First-principles data

With PET-OMat-S (machine-learned potential), we obtain for Mn4Fe2Pt2PdNi (I4mm) (remark: doubtful: the cell and its end members may not have kept one structure) an energy of mixing from Fe6Pt2PdNi and Mn6Pt2PdNi in the P4mm structure of 0.248 meV/atom.